{"compound": "ScMoCr4", "space_group": "F-43m", "method": "r²SCAN", "colour CIELAB (L*)": 85, "colour CIELAB (a*)": 0.00, "colour CIELAB (b*)": 3, "colour CIELAB (C*)": 3}